Computed values

r²SCAN molecular dynamics run on hydroxylated monoclinic HfO2(001), with 7.6 bridging OH per nm², then modified (OH replaced by Br: 0.9 per nm²), recoil ejection of HfBr from the surface, outward momentum normal to the surface imparted to the entire HfBr moiety, attached via 6 Hf–O bonds with its Hf lying 2.44 Å beneath the topmost atom, 1.06 nm² simulation cell, 0 K (remark: not checked against measurements; may be off, as the trajectory didn't conserve energy well) finished: estimated kinetic energy of outward center-of-mass motion of escaped HfBr(OH)₃ for a recoil of 17 eV = 1.15 eV